DFT results

Crystal  System  Method  Remark  Energy barrier to polarisation reversal, ΔEb [meV per formula unit]
magnesium- and zirconium-codoped wurtzite AlN, with 8.33% and 8.33% of cation sites occupied, respectively  (0001) film at -2% biaxial strain, one quasi-random Al40Mg4Zr4N48 cell, lowest unconstrained path found for polarization reversal in 48 formula units  GGA-PBEsol  not checked against measurements  88.5